compound	symmetry	case	method	remark	computed Eg [eV]	expt.
tetragonal NbSn₂	I4/mcm	-	HSEsol	-	0.00	NbSn2 (Fddd): band gap = 0 eV (a metal, no gap)
GeTe2	P-3m1	-	DFT-HSE06	-	0.00	GeTe2 (phase not stated): optical gap = 0.82 eV (film, annealed at 100 °C, partly crystallised, Tauc plot)
tetragonal ordered HgSe₀.₅Te₀.₅ (100)	P4̄m2	20.2 Å film	DFT-PBEsol	-	0.00	-
rhombohedral ordered Ba₀.₅Sr₀.₅Cd	R3m	-	DFT-HSE06	-	0.00	-
monoclinic PdSnSe₃	P2₁/m	two-dimensional (2D) nanosheet, 1 layer	r2SCAN+D3(BJ)-ATM	-	0.00	-
GaAlN2	Pna21	-	EV93	-	3.40	-
cubic HfTaRu₂	Fm3̄m	-	DFT-r2SCAN	-	0.00	-
TiPt	P4/mmm	(110) surface, 13.8 Å film	DFT-HSE06	-	0.00	-
tetragonal Sc₃Ir₂Zn (101)	P4/mmm	6.1 Å film	DFT-HSE06	-	0.00	-
monoclinic Sc₂Zr₂N₃ (001)	C2/m	16.3 Å film	r2SCAN+SOC	-	0.00	-
rhombohedral Nb₃W₂Mo₂ (101̄1)	R3̄m	11.5 Å film	r2SCAN+SOC	-	0.00	-
tetragonal MgSc₂Ni (110)	P4/mmm	4.5 Å film	DFT-HSE06	-	0.00	-
orthorhombic ZnSbI	Cmcm	two-dimensional (2D) nanosheet, 2 layers	HSE06+D3	-	1.32	-
orthorhombic TlFeBr₄ (001)	Pnna	10.1 Å film	HISS	not the ground state	3.44	-
monoclinic AgCdGaTe₃ (010)	Cm	8.9 Å film	DFT-HSE06	-	2.11	-
orthorhombic Ir₂Pt (010)	Cmcm	11.6 Å film	DFT-HSE06	-	0.00	-
Ni5AlSe2	I4/mmm	-	HSE06+D3(BJ)	-	0.00	-
monoclinic Ag₄Au₅Cu	P2/m	-	DFT-HSE06	-	0.00	-
tetragonal La₃W₂N₆	I4/mmm	-	r2SCAN+SOC	-	0.00	-
ZrTi3Nb3	-	(001) film, about 15 Å thick (on the ordered crystal's own axes), with Hf for the outermost Zr	HSE12s	-	0.00	-
monoclinic In₃GaNAs₃ (010)	Cm	6.0 Å film	DFT-HSE06	-	1.20	-
rhombohedral Ga₄N₃P (112̄0)	R3m	8.3 Å film	DFT-r2SCAN	-	0.76	-
tetragonal HfPd₅In₄	P4/mmm	-	BEEF-vdW	-	0.00	-
cubic YFeF₆	Fm3̄m	-	DFT-HSE06	-	5.35	-
Ta6Nb	R-3	(10-11) surface, 8.2 Å film	DFT-r2SCAN	-	0.00	-
tetragonal SrAuP (100)	I4̄m2	4.3 Å film	DFT-r2SCAN	-	0.00	-
tetragonal MgZn₂Te₃ (100)	I4̄m2	10.9 Å film	WC	-	1.75	-
orthorhombic ScAl₄As₃Se₃	Pmm2	-	DFT-HSE06	-	1.69	-
monoclinic Cs₂NaLi₂Br₅	C2/m	-	DFT-HSE06	-	5.60	-
tetragonal Ca₂CdN₂	I4/mmm	-	vdW-DF-C09	-	0.00	-
monoclinic La₂Zn₂AlIn	Cm	-	BEEF-vdW	-	0.00	-
Cu2HgPbSe4	Amm2	-	optB88-vdW	-	0.00	-